Simulation summary

Q: What does a dielectric-dependent hybrid + SOC give for a KNbO3/YScxLu1−xO3 (x = 0.5) heterostructure, strained to LaScO3 (001)?
A: The calculated energy gap of KNbO3 is 2.79 eV and the calculated energy gap of YSc0.5Lu0.5O3 is 6.63 eV.

Task: estimate the HSE06 + SOC result for a Si/Si0.71875Ge0.1875Sn0.09375 heterostructure, strained to Ge (001).
Answer: calculated energy gap of Si 0.469 eV